compound & space group & case & functional & volume [Å³ per atom] \\
\hline
Cu$_{4}$MgPb & P$\bar{6}$m2 & under 10 GPa & DFT-r2SCAN & 14.0 \\
GeSiC$_{2}$ & P$\bar{6}$m2 & -0.5% [0001] uniaxial strain & PBE+D3(BJ) & 14.4 \\
SnGe & Imm2 & ε$_{biax}$ = +1.2% in the (100) plane & GFN1-xTB (tight binding) & 28.6 \\
Pb$_{2}$ZrSnO$_{6}$ & Amm2 & ε$_{biax}$ = +1% in the (001) plane & MACE-MPA-0 (machine-learned potential) & 14.9 \\